process e⁻ + CHF=CH → CHFC⁻ + H (DEA, gas phase), parent molecule: 2-fluorovinyl radical by B2GP-PLYP-D3(BJ)//ωB97X-D3(BJ) (remark: not checked against measurements) => thermochemical threshold Eth(0 K) 2.29 eV
gas-phase dissociative ionization e⁻ + ZrCl2(OMe)2 → ZrCl2(OMe)⁺ + OCH3 + 2 e⁻ by ωB97M-V//ωB97X-D3(BJ) (remark: not checked against measurements) => thermochemical threshold Eth(0 K) 12.04 eV
NbO(g) + e⁻ → Nb(g) + O⁻(g) by ωB97M-V//ωB97X-D3(BJ) (remark: not checked against measurements; unsure, as CCSD(T) disagrees) => thermochemical threshold Eth(0 K) 5.91 eV
gas-phase dissociative electron attachment e⁻ + SiH2(SMe) → SiH2⁻ + SMe by r2SCAN-D4//ωB97X-D3(BJ) (remark: not checked against measurements) => thermochemical threshold Eth(0 K) 1.63 eV
reaction CoCl2(PH3)(g) + e⁻ → CoCl2⁻(g) + PH3(g) by r2SCAN-D4//ωB97X-D3(BJ) (remark: not checked against measurements) => thermochemical threshold Eth(0 K) -1.73 eV
gas-phase ion-pair dissociation e⁻ + LaCl2 → LaCl⁺ + Cl⁻ + e⁻ by ωB97M-V//ωB97X-D3(BJ) (remark: not checked against measurements) => thermochemical threshold Eth(0 K) 7.22 eV
gas-phase dissociative ionization e⁻ + Mo(NtBu)2Cl → Mo(NtBu)2 + Cl⁺ + 2 e⁻ by r2SCAN-D4//ωB97X-D3(BJ) (remark: not checked against measurements; a ground state's spin is unsure) => thermochemical threshold Eth(0 K) 17.85 eV
gas-phase dissociative ionization e⁻ + InMe2(NEt2) → InMe(NEt2) + CH3⁺ + 2 e⁻ by PBE0-D3(BJ)//ωB97X-D3(BJ) (remark: not checked against measurements) => thermochemical threshold Eth(0 K) 12.60 eV
dissociative attachment (e + MoBr → Mo⁻ + Br, gas phase) by ωB97M-V//ωB97X-D3(BJ) (remark: not checked against measurements; includes a large, rough spin-orbit shift) => thermochemical threshold Eth(0 K) 2.59 eV
the gas-phase dissociative electron attachment e⁻ + PO2Cl → POCl⁻ + O by CCSD(T)//ωB97X-D3(BJ) (remark: not checked against measurements) => thermochemical threshold Eth(0 K) 3.54 eV
gas-phase dissociative electron attachment e⁻ + BEtCl2 → BCl2 + C2H5⁻ by CCSD(T)//ωB97X-D3(BJ) (remark: not checked against measurements) => thermochemical threshold Eth(0 K) 4.60 eV
gas-phase dissociative ionization e⁻ + In(C5Me5)Me → In(C5Me5)⁺ + CH3 + 2 e⁻ by r2SCAN-D4//ωB97X-D3(BJ) (remark: not checked against measurements) => thermochemical threshold Eth(0 K) 7.05 eV
electron-attachment-induced fragmentation of vapor-phase SbO2(OH) into SbO(OH)⁻ and neutral O by CCSD(T)//ωB97X-D3(BJ) (remark: not checked against measurements) => thermochemical threshold Eth(0 K) 1.05 eV
gas-phase dissociative ionization e⁻ + PH(NHMe)2 → PH(NHMe) + NHMe⁺ (rearranged) + 2 e⁻ by r2SCAN-D4//ωB97X-D3(BJ) (remark: not checked against measurements) => thermochemical threshold Eth(0 K) 9.02 eV
H⁺ fragment ion production via e⁻ + SbHBr → SbBr + H⁺ + 2e⁻ in the gas phase by B2GP-PLYP-D3(BJ)//ωB97X-D3(BJ) (remark: not checked against measurements) => thermochemical threshold Eth(0 K) 15.99 eV
the gas-phase dissociative ionization e⁻ + InCl2(NiPr2) → InCl2⁺ + NiPr2 + 2 e⁻ by ωB97M-V//ωB97X-D3(BJ) (remark: not checked against measurements) => thermochemical threshold Eth(0 K) 10.55 eV
electron-attachment-induced fragmentation of vapor-phase CuCl(N2) into Cu(N2)⁻ and neutral Cl by ωB97M-V//ωB97X-D3(BJ) (remark: not checked against measurements) => thermochemical threshold Eth(0 K) 3.62 eV
the gas-phase dissociative ionization e⁻ + Al(nPr)Cl → Al(nPr)⁺ + Cl + 2 e⁻ by ωB97M-V//ωB97X-D3(BJ) (remark: not checked against measurements) => thermochemical threshold Eth(0 K) 10.89 eV
gas-phase dissociative ionization e⁻ + PhCOOH → C7H5O (SMILES O=[C]c1ccccc1) + OH⁺ + 2 e⁻, parent molecule: benzoic acid by r2SCAN-D4//ωB97X-D3(BJ) => thermochemical threshold Eth(0 K) 17.53 eV
fragmentation of gaseous SnH3(SH) into SnH3 and SH⁻ upon electron capture by CCSD(T)//ωB97X-D3(BJ) (remark: not checked against measurements) => thermochemical threshold Eth(0 K) 0.84 eV
electron-attachment-induced fragmentation of vapor-phase GaF2I into GaFI⁻ and neutral F by r2SCAN-D4//ωB97X-D3(BJ) (remark: not checked against measurements) => thermochemical threshold Eth(0 K) 2.07 eV
gas-phase dissociative electron attachment e⁻ + GeMe2(tBu) → GeMe(tBu)⁻ + CH3 by B2GP-PLYP-D3(BJ)//ωB97X-D3(BJ) (remark: not checked against measurements) => thermochemical threshold Eth(0 K) 1.42 eV
gas-phase electron-impact dissociative ionization Hf(NCO)4 + e⁻ → NCO⁺ + Hf(NCO)3 + 2e⁻ by r2SCAN-D4//ωB97X-D3(BJ) (remark: not checked against measurements) => thermochemical threshold Eth(0 K) 17.18 eV
H⁺ fragment ion production via e⁻ + CH2I2 → CHI2 + H⁺ + 2e⁻ in the gas phase by r2SCAN-D4//ωB97X-D3(BJ) => thermochemical threshold Eth(0 K) 17.46 eV
gas-phase dissociative ionization e⁻ + Sn(NEtMe)4 → Sn(NEtMe)3⁺ + NEtMe + 2 e⁻ by r2SCAN-D4//ωB97X-D3(BJ) (remark: not checked against measurements) => thermochemical threshold Eth(0 K) 8.17 eV
gas-phase dissociative ionization e⁻ + SiH3CH2SiH2Me → SiH2Me⁺ + CH2SiH3 + 2 e⁻, parent molecule: 1,3-disilabutane by r2SCAN-D4//ωB97X-D3(BJ) (remark: not checked against measurements) => thermochemical threshold Eth(0 K) 10.99 eV
gas-phase dissociative electron attachment e⁻ + SiCl2(OtBu) → SiCl2 + OtBu⁻ by PBE0-D3(BJ)//ωB97X-D3(BJ) (remark: not checked against measurements) => thermochemical threshold Eth(0 K) 1.46 eV
the gas-phase ion-pair formation e⁻ + GaBr3(SMe2) → GaBr2(SMe2)⁺ + Br⁻ + e⁻ by r2SCAN-D4//ωB97X-D3(BJ) (remark: not checked against measurements) => thermochemical threshold Eth(0 K) 6.83 eV
gas-phase dissociative electron attachment e⁻ + SiMe2(iBu) → SiMe(iBu)⁻ + CH3 by B2GP-PLYP-D3(BJ)//ωB97X-D3(BJ) (remark: not checked against measurements) => thermochemical threshold Eth(0 K) 2.18 eV
gas-phase dissociative ionization e⁻ + AsH2(iPr) → AsH2⁺ + iPr + 2 e⁻ by B2GP-PLYP-D3(BJ)//ωB97X-D3(BJ) (remark: not checked against measurements) => thermochemical threshold Eth(0 K) 11.76 eV
gas-phase dissociative ionization e⁻ + SiCpCl → SiCl⁺ + Cp + 2 e⁻ by B2GP-PLYP-D3(BJ)//ωB97X-D3(BJ) (remark: not checked against measurements) => thermochemical threshold Eth(0 K) 10.50 eV
the gas-phase ion-pair formation e⁻ + SbHF → SbH⁺ + F⁻ + e⁻ by CCSD(T)//ωB97X-D3(BJ) (remark: not checked against measurements) => thermochemical threshold Eth(0 K) 9.47 eV